Relaxed structures from a DFT study of the reaction CoCp(CO)2 → Co(C5H5)(CO)* + CO (neutral ligand's displacement) on β-Si3N4(0001) with 6.0 NH2 and 6.0 NH per nm²

They can include metastable forms and reference structures, such as a clean host or a free molecule. Learned potentials proposed many of the starting structures, and made any amorphous part.

A slab (C7CoH50N69O2Si45), relaxed in r2SCAN+rVV10 with the first 60 atoms held:
174
Lattice="13.1581 0 0 -6.5791 11.3953 0 0 0 27.5" pbc="T T F"
H 10.907 0.976 6
H 6.859 1.361 6
H 1.971 1.461 6
H 4.328 4.775 6
H 0.28 5.159 6
H 8.55 5.26 6
H -2.251 8.573 6
H 6.859 8.958 6
H 1.971 9.058 6
H 4.546 1.866 6.36
H -0.657 2.727 6.36
H 9.269 3.005 6.359
H -2.033 5.664 6.36
H 5.922 6.525 6.36
H 2.689 6.803 6.359
H 4.546 9.463 6.36
H -0.657 10.323 6.36
H -3.89 10.602 6.359
N 8.772 0 7.197
Si 10.487 0.212 7.197
Si 7.731 1.379 7.197
Si 1.52 2.207 7.197
N -0.203 2.392 7.197
N 4.609 2.426 7.197
N 8.752 2.779 7.197
N 2.193 3.798 7.197
Si 3.908 4.011 7.197
Si 1.152 5.177 7.197
Si 8.099 6.006 7.197
N -1.97 6.225 7.197
N 6.376 6.191 7.197
N 2.173 6.577 7.197
N -4.386 7.597 7.197
Si -2.672 7.809 7.197
Si 7.731 8.975 7.197
Si 1.52 9.804 7.197
N -0.203 9.989 7.197
N 4.609 10.023 7.197
N -4.406 10.375 7.197
N 4.386 0 8.649
N 10.985 1.02 8.649
N 1.97 1.372 8.649
N 6.783 1.406 8.649
Si 5.059 1.591 8.649
Si -1.152 2.42 8.649
Si 9.251 3.586 8.649
N -2.193 3.799 8.649
N 4.406 4.818 8.649
N 0.203 5.205 8.649
N 8.549 5.171 8.649
Si -1.52 5.389 8.649
Si 5.427 6.218 8.649
Si 2.672 7.384 8.649
N 4.386 7.597 8.649
N -2.173 8.617 8.649
N 1.97 8.969 8.649
N 6.782 9.003 8.649
Si 5.059 9.188 8.649
Si -1.152 10.017 8.649
Si -3.908 11.183 8.649
N 8.772 0 10.131
Si 10.493 0.201 10.102
Si 7.738 1.39 10.102
Si 1.506 2.208 10.103
N -0.219 2.392 10.095
N 4.618 2.413 10.095
N 8.76 2.792 10.095
N 2.193 3.798 10.131
Si 3.914 3.998 10.101
Si 1.159 5.189 10.103
Si 8.085 6.007 10.1
N -1.962 6.211 10.095
N 6.36 6.19 10.094
N 2.181 6.591 10.095
N -4.386 7.597 10.129
Si -2.665 7.797 10.101
Si 7.739 8.987 10.1
Si 1.506 9.805 10.102
N -0.218 9.989 10.095
N 4.617 10.01 10.095
N -4.399 10.39 10.095
N 4.386 -0.001 11.648
N 10.989 1.004 11.556
N 1.952 1.377 11.558
N 6.795 1.42 11.557
Si 5.075 1.586 11.556
Si -1.163 2.409 11.557
Si 9.246 3.602 11.556
N 4.411 4.8 11.556
N 0.217 5.218 11.558
N 8.531 5.175 11.554
Si -1.503 5.387 11.558
Si 5.416 6.206 11.555
Si 2.668 7.4 11.557
N -2.169 8.6 11.553
N 1.954 8.974 11.557
N 6.794 9.016 11.553
Si 5.075 9.185 11.556
Si -1.163 10.004 11.556
Si -3.912 11.199 11.557
N -2.193 3.799 11.65
N 4.387 7.597 11.651
N -0.159 2.418 12.94
N 4.559 2.45 12.937
N 8.751 2.727 12.939
N 6.424 6.22 12.938
N -2.013 6.256 12.938
N 2.175 6.523 12.939
N -0.157 10.013 12.937
N 4.564 10.051 12.938
N -4.407 10.325 12.939
Si 10.475 0.228 13.019
Si 7.722 1.363 13.02
Si 1.536 2.207 13.023
Si 3.893 4.022 13.016
Si 1.142 5.162 13.024
Si 8.121 6.01 13.015
Si -2.681 7.827 13.018
Si 7.724 8.961 13.014
Si 1.537 9.806 13.019
N 8.771 0.001 13.185
N 2.19 3.798 13.186
N -4.386 7.599 13.174
H 4.135 1.816 13.615
H 9.507 2.685 13.621
H -0.498 3.098 13.621
H -2.42 5.625 13.628
H 2.927 6.485 13.626
H 6.09 6.919 13.6
H 4.154 9.419 13.624
H -3.651 10.277 13.622
H -0.504 10.68 13.625
N 10.914 1.131 14.428
N 6.722 1.294 14.428
N 2.102 1.38 14.429
N 4.356 4.919 14.424
N 0.143 5.09 14.431
N 8.683 5.188 14.425
N -2.255 8.733 14.425
N 6.723 8.886 14.424
N 2.096 8.974 14.431
H 5.349 5.083 14.52
H 1.811 0.425 14.577
H 11.894 1.338 14.561
H 6.042 2.029 14.561
H 8.38 4.237 14.578
H -0.524 5.832 14.584
H 1.771 8.026 14.562
H -1.276 8.915 14.593
H 6.084 9.657 14.565
H 10.482 0.809 15.282
H 7.206 1.066 15.284
H 2.065 1.915 15.285
H 3.957 4.569 15.285
H 0.63 4.851 15.284
H 8.661 5.747 15.267
H -2.725 8.424 15.264
H 7.25 8.679 15.265
H 2.004 9.511 15.282
H 6.185 6.61 15.943
C 6.484 6.627 16.979
H 7.592 4.717 17.262
O -2.205 6.446 17.29
O -4.139 10.15 17.253
C -4.427 9.05 17.432
C -3.277 6.832 17.454
C 7.222 5.642 17.677
Co 8.285 7.415 17.709
H 5.754 8.62 17.655
C 6.259 7.696 17.89
C 7.398 6.076 19.042
C 6.795 7.338 19.175
H 7.927 5.534 19.809
H 6.772 7.948 20.064

A slab (C7CoH50N69O2Si45), relaxed in r2SCAN+rVV10 with the first 60 atoms held:
174
Lattice="13.1581 0 0 -6.5791 11.3953 0 0 0 27.5" pbc="T T F"
H 10.907 0.976 6
H 6.859 1.361 6
H 1.971 1.461 6
H 4.328 4.775 6
H 0.28 5.159 6
H 8.55 5.26 6
H -2.251 8.573 6
H 6.859 8.958 6
H 1.971 9.058 6
H 4.546 1.866 6.36
H -0.657 2.727 6.36
H 9.269 3.005 6.359
H -2.033 5.664 6.36
H 5.922 6.525 6.36
H 2.689 6.803 6.359
H 4.546 9.463 6.36
H -0.657 10.323 6.36
H -3.89 10.602 6.359
N 8.772 0 7.197
Si 10.487 0.212 7.197
Si 7.731 1.379 7.197
Si 1.52 2.207 7.197
N -0.203 2.392 7.197
N 4.609 2.426 7.197
N 8.752 2.779 7.197
N 2.193 3.798 7.197
Si 3.908 4.011 7.197
Si 1.152 5.177 7.197
Si 8.099 6.006 7.197
N -1.97 6.225 7.197
N 6.376 6.191 7.197
N 2.173 6.577 7.197
N -4.386 7.597 7.197
Si -2.672 7.809 7.197
Si 7.731 8.975 7.197
Si 1.52 9.804 7.197
N -0.203 9.989 7.197
N 4.609 10.023 7.197
N -4.406 10.375 7.197
N 4.386 0 8.649
N 10.985 1.02 8.649
N 1.97 1.372 8.649
N 6.783 1.406 8.649
Si 5.059 1.591 8.649
Si -1.152 2.42 8.649
Si 9.251 3.586 8.649
N -2.193 3.799 8.649
N 4.406 4.818 8.649
N 0.203 5.205 8.649
N 8.549 5.171 8.649
Si -1.52 5.389 8.649
Si 5.427 6.218 8.649
Si 2.672 7.384 8.649
N 4.386 7.597 8.649
N -2.173 8.617 8.649
N 1.97 8.969 8.649
N 6.782 9.003 8.649
Si 5.059 9.188 8.649
Si -1.152 10.017 8.649
Si -3.908 11.183 8.649
N 8.772 0 10.129
Si 10.493 0.2 10.1
Si 7.738 1.39 10.1
Si 1.507 2.208 10.102
N -0.218 2.392 10.094
N 4.617 2.413 10.095
N 8.759 2.793 10.094
N 2.193 3.799 10.132
Si 3.914 3.999 10.102
Si 1.159 5.188 10.102
Si 8.085 6.007 10.101
N -1.962 6.211 10.095
N 6.36 6.19 10.095
N 2.18 6.59 10.094
N -4.386 7.597 10.131
Si -2.665 7.797 10.103
Si 7.738 8.987 10.103
Si 1.506 9.805 10.101
N -0.219 9.988 10.095
N 4.618 10.01 10.095
N -4.398 10.389 10.095
N 10.99 1.003 11.553
N 1.954 1.377 11.557
N 6.795 1.42 11.554
Si 5.075 1.587 11.557
Si -1.163 2.408 11.555
Si 9.245 3.602 11.555
N 4.412 4.801 11.557
N 0.215 5.216 11.557
N 8.531 5.175 11.556
Si -1.505 5.385 11.557
Si 5.415 6.207 11.556
Si 2.667 7.401 11.556
N 4.386 7.597 11.648
N -2.169 8.599 11.558
N 1.954 8.974 11.553
N 6.796 9.017 11.557
Si 5.076 9.184 11.557
Si -1.162 10.004 11.558
Si -3.911 11.198 11.557
N 4.387 -0.001 11.651
N -2.194 3.798 11.651
N -0.157 2.418 12.938
N 4.565 2.453 12.94
N 8.753 2.722 12.938
N 6.421 6.222 12.938
N -2.018 6.251 12.939
N 2.171 6.525 12.937
N -0.155 10.01 12.938
N 4.566 10.049 12.939
N -4.406 10.324 12.94
Si 10.478 0.225 13.014
Si 7.723 1.357 13.015
Si 1.538 2.209 13.019
Si 3.898 4.026 13.02
Si 1.144 5.161 13.019
Si 8.116 6.013 13.016
Si -2.679 7.826 13.024
Si 7.722 8.962 13.023
Si 1.54 9.803 13.017
N 2.194 3.799 13.185
N -4.385 7.6 13.185
N 2.196 11.394 13.175
H 4.149 1.82 13.621
H 9.526 2.662 13.601
H -0.5 3.089 13.624
H -2.426 5.618 13.626
H 2.922 6.492 13.625
H 6.084 6.906 13.615
H 4.147 9.418 13.622
H -3.648 10.278 13.621
H -0.497 10.679 13.627
N 10.914 1.129 14.425
N 6.73 1.279 14.425
N 2.098 1.379 14.429
N 4.338 4.927 14.428
N 0.144 5.093 14.431
N 8.662 5.165 14.424
N -2.242 8.726 14.431
N 6.723 8.884 14.43
N 2.112 8.981 14.424
H 8.309 4.222 14.518
H 1.786 0.427 14.565
H 11.901 1.298 14.565
H 6.058 2.016 14.581
H 5.314 5.149 14.562
H -0.513 5.85 14.562
H 1.779 8.043 14.593
H -1.266 8.932 14.584
H 6.041 9.614 14.579
H 10.472 0.776 15.264
H 7.223 1.011 15.266
H 2.034 1.917 15.282
H 3.897 4.624 15.284
H 0.655 4.903 15.282
H 8.556 5.684 15.285
H -2.692 8.423 15.284
H 7.205 8.648 15.285
H 2.081 9.544 15.263
H 9.16 2.71 15.948
C 9.035 2.436 16.984
O 4.296 9.9 17.229
H 6.829 2.398 17.279
O 0.115 10.023 17.298
C 3.477 10.685 17.416
C 0.978 10.766 17.457
H 11.136 2.1 17.648
Co 8.849 0.476 17.707
C 7.819 2.269 17.688
C 10.084 2.108 17.888
C 8.119 1.898 19.049
C 9.516 1.808 19.175
H 7.392 1.696 19.819
H 10.065 1.527 20.059

A slab (C7CoH50N69O2Si45), relaxed in r2SCAN+rVV10 with the first 60 atoms held:
174
Lattice="13.1581 0 0 -6.5791 11.3953 0 0 0 27.5" pbc="T T F"
H 10.907 0.976 6
H 6.859 1.361 6
H 1.971 1.461 6
H 4.328 4.775 6
H 0.28 5.159 6
H 8.55 5.26 6
H -2.251 8.573 6
H 6.859 8.958 6
H 1.971 9.058 6
H 4.546 1.866 6.36
H -0.657 2.727 6.36
H 9.269 3.005 6.359
H -2.033 5.664 6.36
H 5.922 6.525 6.36
H 2.689 6.803 6.359
H 4.546 9.463 6.36
H -0.657 10.323 6.36
H -3.89 10.602 6.359
N 8.772 0 7.197
Si 10.487 0.212 7.197
Si 7.731 1.379 7.197
Si 1.52 2.207 7.197
N -0.203 2.392 7.197
N 4.609 2.426 7.197
N 8.752 2.779 7.197
N 2.193 3.798 7.197
Si 3.908 4.011 7.197
Si 1.152 5.177 7.197
Si 8.099 6.006 7.197
N -1.97 6.225 7.197
N 6.376 6.191 7.197
N 2.173 6.577 7.197
N -4.386 7.597 7.197
Si -2.672 7.809 7.197
Si 7.731 8.975 7.197
Si 1.52 9.804 7.197
N -0.203 9.989 7.197
N 4.609 10.023 7.197
N -4.406 10.375 7.197
N 4.386 0 8.649
N 10.985 1.02 8.649
N 1.97 1.372 8.649
N 6.783 1.406 8.649
Si 5.059 1.591 8.649
Si -1.152 2.42 8.649
Si 9.251 3.586 8.649
N -2.193 3.799 8.649
N 4.406 4.818 8.649
N 0.203 5.205 8.649
N 8.549 5.171 8.649
Si -1.52 5.389 8.649
Si 5.427 6.218 8.649
Si 2.672 7.384 8.649
N 4.386 7.597 8.649
N -2.173 8.617 8.649
N 1.97 8.969 8.649
N 6.782 9.003 8.649
Si 5.059 9.188 8.649
Si -1.152 10.017 8.649
Si -3.908 11.183 8.649
N 8.773 0 10.134
Si 10.494 0.2 10.103
Si 7.738 1.39 10.102
Si 1.506 2.208 10.102
N -0.219 2.39 10.095
N 4.618 2.414 10.094
N 8.76 2.791 10.094
N 2.193 3.799 10.131
Si 3.914 3.999 10.102
Si 1.159 5.189 10.102
Si 8.085 6.007 10.102
N -1.962 6.211 10.095
N 6.361 6.191 10.094
N 2.181 6.591 10.095
N -4.386 7.598 10.131
Si -2.665 7.797 10.102
Si 7.738 8.988 10.101
Si 1.506 9.804 10.102
N -0.219 9.989 10.094
N 4.617 10.009 10.096
N -4.399 10.39 10.094
N 4.384 0.002 11.645
N 10.993 0.998 11.56
N 1.952 1.377 11.557
N 6.795 1.419 11.557
Si 5.075 1.588 11.556
Si -1.162 2.407 11.558
Si 9.247 3.602 11.553
N -2.192 3.797 11.648
N 4.412 4.801 11.556
N 0.216 5.219 11.557
N 8.533 5.174 11.554
Si -1.504 5.385 11.556
Si 5.418 6.206 11.557
Si 2.669 7.399 11.556
N 4.387 7.597 11.649
N -2.167 8.599 11.556
N 1.951 8.972 11.557
N 6.795 9.02 11.555
Si 5.075 9.183 11.558
Si -1.166 10.008 11.553
Si -3.913 11.2 11.555
N -0.154 2.426 12.938
N 4.564 2.453 12.938
N 8.756 2.722 12.934
N -2.02 6.248 12.937
N 6.424 6.215 12.937
N 2.182 6.519 12.938
N -0.162 10.029 12.934
N 4.555 10.045 12.943
N -4.402 10.321 12.937
Si 10.475 0.226 13.024
Si 7.723 1.364 13.02
Si 1.541 2.212 13.019
Si 3.902 4.027 13.021
Si 1.146 5.16 13.021
Si 8.118 6.005 13.02
Si -2.681 7.822 13.018
Si 7.727 8.958 13.015
Si 1.53 9.807 13.017
N 8.771 -0.001 13.198
N 2.198 3.8 13.183
N -4.385 7.596 13.181
H 4.147 1.821 13.621
H 9.515 2.682 13.613
H -0.485 3.114 13.615
H -2.442 5.618 13.62
H 2.941 6.47 13.618
H 6.08 6.881 13.627
H 4.132 9.411 13.622
H -3.645 10.274 13.618
H -0.503 10.706 13.616
N 10.928 1.137 14.417
N 6.722 1.303 14.43
N 2.1 1.377 14.427
N 4.347 4.925 14.429
N 0.142 5.092 14.426
N 8.68 5.171 14.426
N -2.238 8.723 14.427
N 2.063 8.949 14.42
N 6.723 8.885 14.414
H 11.899 1.381 14.549
H 8.359 4.218 14.534
H -0.534 5.836 14.53
H 1.765 7.984 14.492
H 6.011 9.588 14.544
H 1.792 0.423 14.554
H 6.056 2.052 14.555
H 5.329 5.105 14.583
H -1.256 8.923 14.553
H 10.457 0.933 15.284
H 7.224 1.112 15.286
H 2.033 1.911 15.282
H 3.885 4.627 15.277
H 0.664 4.963 15.283
H 8.538 5.692 15.28
H -2.656 8.376 15.28
H 7.179 8.625 15.275
H 1.893 9.439 15.287
H 3.269 10.604 16.509
O 2.359 6.498 16.686
H 5.938 10.529 16.669
O 6.485 6.378 16.771
C 3.206 7.204 17.017
C 5.668 7.13 17.078
C 3.844 10.235 17.342
C 5.244 10.186 17.421
Co 4.457 8.242 17.556
C 3.316 9.639 18.541
C 5.59 9.559 18.67
H 2.268 9.509 18.765
H 6.594 9.357 19.01
C 4.399 9.261 19.38
H 4.327 8.798 20.35

A slab (C7CoH50N69O2Si45), relaxed in r2SCAN+rVV10 with the first 60 atoms held:
174
Lattice="13.1581 0 0 -6.5791 11.3953 0 0 0 27.5" pbc="T T F"
H 10.907 0.976 6
H 6.859 1.361 6
H 1.971 1.461 6
H 4.328 4.775 6
H 0.28 5.159 6
H 8.55 5.26 6
H -2.251 8.573 6
H 6.859 8.958 6
H 1.971 9.058 6
H 4.546 1.866 6.36
H -0.657 2.727 6.36
H 9.268 3.005 6.359
H -2.033 5.664 6.36
H 5.922 6.525 6.36
H 2.69 6.803 6.359
H 4.546 9.463 6.36
H -0.657 10.323 6.36
H -3.89 10.602 6.359
N 8.772 0 7.197
Si 10.487 0.212 7.197
Si 7.731 1.378 7.197
Si 1.52 2.207 7.197
N -0.203 2.392 7.197
N 4.609 2.426 7.197
N 8.752 2.779 7.197
N 2.193 3.798 7.197
Si 3.908 4.011 7.197
Si 1.152 5.177 7.197
Si 8.099 6.006 7.197
N -1.97 6.225 7.197
N 6.376 6.19 7.197
N 2.173 6.577 7.197
N -4.386 7.597 7.197
Si -2.672 7.809 7.197
Si 7.731 8.975 7.197
Si 1.52 9.804 7.197
N -0.203 9.989 7.197
N 4.609 10.023 7.197
N -4.406 10.375 7.197
N 4.386 0 8.649
N 10.985 1.02 8.649
N 1.97 1.372 8.649
N 6.782 1.406 8.649
Si 5.059 1.591 8.649
Si -1.152 2.42 8.649
Si 9.251 3.586 8.649
N -2.193 3.798 8.649
N 4.406 4.818 8.649
N 0.203 5.205 8.649
N 8.549 5.171 8.649
Si -1.52 5.39 8.649
Si 5.427 6.218 8.649
Si 2.672 7.384 8.649
N 4.386 7.597 8.649
N -2.173 8.617 8.649
N 1.97 8.969 8.649
N 6.782 9.003 8.649
Si 5.059 9.188 8.649
Si -1.152 10.017 8.649
Si -3.908 11.183 8.649
N 8.772 0 10.129
Si 10.493 0.201 10.103
Si 7.739 1.39 10.1
Si 1.505 2.207 10.102
N -0.219 2.39 10.096
N 4.616 2.413 10.095
N 8.76 2.792 10.094
N 2.192 3.798 10.131
Si 3.913 3.999 10.102
Si 1.159 5.188 10.103
Si 8.084 6.006 10.102
N -1.962 6.212 10.095
N 6.36 6.19 10.095
N 2.181 6.59 10.095
N -4.386 7.597 10.131
Si -2.666 7.797 10.101
Si 7.738 8.987 10.102
Si 1.506 9.805 10.102
N -0.219 9.989 10.096
N 4.618 10.01 10.095
N -4.398 10.389 10.096
N 10.989 1.002 11.559
N 1.952 1.376 11.557
N 6.795 1.419 11.552
Si 5.076 1.588 11.556
Si -1.164 2.406 11.558
Si 9.247 3.601 11.556
N -2.193 3.798 11.649
N 4.409 4.802 11.556
N 0.215 5.216 11.557
N 8.531 5.174 11.556
Si -1.504 5.384 11.556
Si 5.414 6.207 11.556
Si 2.666 7.4 11.556
N 4.385 7.598 11.649
N -2.17 8.601 11.555
N 1.952 8.973 11.554
N 6.794 9.015 11.556
Si 5.074 9.185 11.557
Si -1.161 10.005 11.558
Si -3.911 11.198 11.557
N 4.387 0 11.656
N -0.159 2.418 12.942
N 4.561 2.457 12.935
N 8.753 2.724 12.937
N 6.42 6.215 12.939
N -2.018 6.25 12.937
N 2.169 6.525 12.936
N -0.157 10.007 12.942
N 4.565 10.05 12.94
N -4.406 10.318 12.938
Si 10.476 0.227 13.024
Si 7.726 1.36 13.012
Si 1.536 2.211 13.018
Si 3.894 4.03 13.019
Si 1.141 5.163 13.022
Si 8.114 6.004 13.019
Si -2.684 7.821 13.013
Si 7.721 8.956 13.02
Si 1.54 9.801 13.021
N 2.191 3.799 13.185
N 8.77 7.594 13.184
N 2.191 11.392 13.179
H 4.143 1.825 13.617
H 9.51 2.673 13.619
H -0.499 3.093 13.625
H -2.425 5.617 13.624
H 2.914 6.502 13.631
H 6.079 6.891 13.622
H 4.147 9.415 13.62
H -3.65 10.266 13.62
H -0.491 10.687 13.626
N 10.902 1.125 14.435
N 6.713 1.297 14.408
N 2.098 1.37 14.427
N 4.336 4.924 14.431
N 0.144 5.096 14.433
N 8.675 5.173 14.428
N -2.243 8.719 14.431
N 6.722 8.888 14.429
N 2.114 8.976 14.424
H -1.257 8.921 14.54
H 1.755 0.427 14.55
H 11.878 1.333 14.585
H 6.067 2.059 14.554
H 8.375 4.218 14.559
H 5.313 5.133 14.574
H -0.504 5.859 14.572
H 1.772 8.045 14.61
H 6.052 9.631 14.567
H 10.45 0.814 15.284
H 7.167 1 15.26
H 2.004 1.904 15.281
H 3.881 4.629 15.283
H 0.652 4.902 15.285
H 8.612 5.705 15.284
H -2.609 8.295 15.274
H 7.215 8.666 15.283
H 2.134 9.54 15.261
H 4.263 0.066 15.635
C 4.469 0.018 16.693
O 0.064 7.71 16.982
H 5.715 1.823 17.072
C -0.137 8.82 17.213
H -3.069 9.498 17.314
O 2.305 11.197 17.257
C 1.197 10.905 17.397
C 5.233 0.935 17.452
C -2.5 10.374 17.585
Co -0.451 10.471 17.554
C 5.268 0.492 18.824
C -2.033 10.685 18.909
H 5.786 0.986 19.631
H -2.178 10.083 19.791

A slab (C6CoH50N69OSi45), relaxed in r2SCAN+rVV10 with the first 60 atoms held:
172
Lattice="13.1581 0 0 -6.5791 11.3953 0 0 0 27.5" pbc="T T F"
H 10.907 0.976 6
H 6.859 1.361 6
H 1.971 1.461 6
H 4.328 4.775 6
H 0.28 5.159 6
H 8.55 5.26 6
H -2.251 8.573 6
H 6.859 8.958 6
H 1.971 9.058 6
H 4.546 1.866 6.36
H -0.657 2.727 6.36
H 9.269 3.005 6.359
H -2.033 5.664 6.36
H 5.922 6.525 6.36
H 2.689 6.803 6.359
H 4.546 9.463 6.36
H -0.657 10.323 6.36
H -3.89 10.602 6.359
N 8.772 0 7.197
Si 10.487 0.212 7.197
Si 7.731 1.379 7.197
Si 1.52 2.207 7.197
N -0.203 2.392 7.197
N 4.609 2.426 7.197
N 8.752 2.779 7.197
N 2.193 3.798 7.197
Si 3.908 4.011 7.197
Si 1.152 5.177 7.197
Si 8.099 6.006 7.197
N -1.97 6.225 7.197
N 6.376 6.191 7.197
N 2.173 6.577 7.197
N -4.386 7.597 7.197
Si -2.672 7.809 7.197
Si 7.731 8.975 7.197
Si 1.52 9.804 7.197
N -0.203 9.989 7.197
N 4.609 10.023 7.197
N -4.406 10.375 7.197
N 4.386 0 8.649
N 10.985 1.02 8.649
N 1.97 1.372 8.649
N 6.783 1.406 8.649
Si 5.059 1.591 8.649
Si -1.152 2.42 8.649
Si 9.251 3.586 8.649
N -2.193 3.799 8.649
N 4.406 4.818 8.649
N 0.203 5.205 8.649
N 8.549 5.171 8.649
Si -1.52 5.389 8.649
Si 5.427 6.218 8.649
Si 2.672 7.384 8.649
N 4.386 7.597 8.649
N -2.173 8.617 8.649
N 1.97 8.969 8.649
N 6.782 9.003 8.649
Si 5.059 9.188 8.649
Si -1.152 10.017 8.649
Si -3.908 11.183 8.649
N 8.77 -0.001 10.118
Si 10.489 0.205 10.1
Si 7.738 1.391 10.1
Si 1.507 2.207 10.103
N -0.218 2.392 10.094
N 4.616 2.41 10.096
N 8.759 2.793 10.094
N 2.192 3.799 10.129
Si 3.913 3.996 10.101
Si 1.158 5.187 10.101
Si 8.087 6.007 10.101
N -1.961 6.212 10.094
N 6.361 6.191 10.094
N 2.18 6.59 10.092
N -4.384 7.597 10.128
Si -2.663 7.797 10.102
Si 7.74 8.986 10.104
Si 1.507 9.806 10.097
N -0.219 9.984 10.1
N 4.613 10.01 10.101
N -4.397 10.389 10.096
N 10.973 1.017 11.545
N 1.96 1.378 11.555
N 6.796 1.417 11.551
Si 5.079 1.586 11.56
Si -1.164 2.409 11.554
Si 9.245 3.602 11.556
N -2.194 3.8 11.649
N 4.408 4.8 11.554
N 0.214 5.219 11.555
N 8.53 5.175 11.554
Si -1.506 5.386 11.557
Si 5.416 6.202 11.554
Si 2.671 7.396 11.55
N -2.167 8.597 11.559
N 1.962 8.975 11.552
N 6.798 9.004 11.559
Si 5.08 9.184 11.559
Si -1.158 9.999 11.567
Si -3.908 11.199 11.558
N 4.388 7.595 11.654
N -2.186 11.391 11.66
N -0.155 2.409 12.933
N 4.579 2.458 12.942
N 8.741 2.739 12.941
N 6.419 6.206 12.938
N -2.02 6.25 12.94
N 2.181 6.513 12.931
N 4.584 10.076 12.933
N -4.414 10.329 12.939
Si 10.483 0.248 13.021
Si 7.722 1.372 13.017
Si 1.54 2.204 13.022
Si 3.9 4.022 13.019
Si 1.141 5.153 13.017
Si 8.114 5.999 13.02
Si -2.692 7.821 13.018
Si 7.728 8.961 13.024
Si 1.549 9.836 12.998
N -0.148 9.998 12.961
N 8.78 0.011 13.135
N 2.195 3.796 13.179
N 8.763 7.589 13.173
H 4.189 1.827 13.64
H 9.494 2.689 13.628
H -0.508 3.059 13.634
H -2.444 5.615 13.616
H 2.948 6.425 13.599
H 6.048 6.845 13.637
H -3.665 10.29 13.63
H -0.472 10.708 13.62
H 4.773 9.583 13.795
H 2.969 8.601 14.343
N 10.885 1.151 14.427
N 6.749 1.255 14.43
N 2.105 1.383 14.432
N 4.327 4.935 14.425
N 0.144 5.096 14.424
N 8.678 5.182 14.43
H 1.491 8.024 14.42
N -2.262 8.735 14.413
H -0.552 5.818 14.541
N 2.005 8.905 14.453
N 6.755 8.917 14.459
H -1.287 8.962 14.535
H 1.79 0.437 14.587
H 11.861 1.323 14.617
H 8.379 4.231 14.59
H 5.309 5.101 14.593
H 6.123 2.007 14.672
H 6.372 9.773 14.837
H 7.232 0.868 15.232
H 7.173 8.397 15.218
H 10.409 0.815 15.255
H 2.058 1.928 15.282
H 3.858 4.642 15.271
H 0.625 4.893 15.289
H 8.673 5.725 15.281
H -2.693 8.455 15.282
H -0.81 10.493 15.962
H -0.317 7.856 16.346
Co 1.943 9.609 16.322
C 3.592 9.957 16.419
O 4.737 10.159 16.555
C -0.101 10.073 16.658
C 0.146 8.67 16.888
C 0.737 10.799 17.524
H 7.366 0.477 17.625
C 1.1 8.529 17.913
H 1.474 7.606 18.325
C 1.511 9.85 18.278
H 2.253 10.097 19.022
